r2SCAN meta-GGA predicts that a W substitutional on Ni in β-nickel monoaluminide (1 out of 16) has a lattice constant a of 2.886 Å, an average of the 8 shortest interatomic distances from the doping site of 2.570 Å and a change in cell volume per atom of 2.389 %.
r2SCAN meta-GGA gives an Ir substitutional on Sb (3-fold site) in Sb4Te3 [R-3m, no. 166] (1 out of 16) a substitution energy E_sub of 0.89 eV.
DFT (PBEsol) gives a film with its surfaces parallel to the (100) planes of zirconium aluminum silicide Zr2AlSi2 (with a thickness of about 8 Å, orientation given in the ordered crystal's own axes) an electronic DOS in a window of about ±0.2 eV centered on the Fermi energy of 0.566 states/eV per atom.
HSE06 hybrid DFT gives the titanium niobium aluminum carbide TiNb5Al2C4 [P3m1, no. 156] an electronic DOS in a window of about ±0.4 eV centered on the Fermi energy of 0.241 states/eV per atom.
MS-B86bl gives Co substituting for Ir in MgNbIrNi [F-43m] (1 in 8) (remark: doubtful: it includes the strain energy of another functional's geometry) a substitution energy E_sub of 1.16 eV.
r2SCAN meta-GGA predicts that a Zn substitutional on Ga (site 1 of 3) in In3Ga3As2Sb4 [Pmm2, no. 25] (1 out of 6) has a lattice constant a of 4.328 Å, a b-axis lattice constant of 4.366 Å, a c lattice constant of 18.79 Å, an average of the 4 shortest interatomic distances from the doping site of 2.623 Å and a change in cell volume per atom of -0.688 %.
r2SCAN meta-GGA gives Pt substituting for Co (next to 4 Co, 4 Ru and 4 Ta) in Ta2Ru3Co3 [P-4m2] (1 in 12) an electronic DOS in a window of about ±0.4 eV centered on the Fermi energy of 0.975 states/eV per atom.
BEEF-vdW predicts that Sb2Si2O7 [C2/m, no. 12] has a formation energy of -2.07 eV per atom.
r²SCAN+D3(BJ) predicts that SnWMoSeS5 [Cm, no. 8] has a formation energy of -0.60 eV per atom.
r2SCAN meta-GGA gives the (10-10) surface of Ni6Cu3Sn2Sb [P-3m1] (7.2 Å film) an average distance from each atom to its closest neighbor of 2.470 Å, a distance between the top and bottom atomic planes of the slab of 5.734 Å and a closest atom–atom distance of 2.403 Å.
HSE12 gives RhInBi intermetallic [F-43m, no. 216] a calculated E_g of 0.00 eV.
DFT-LDA gives a film with its surfaces parallel to the (10-10) planes of Zr3CoNi2Al3 intermetallic (with a thickness of about 12 Å, orientation given in the ordered crystal's own axes) a work function Φ of 3.96 eV.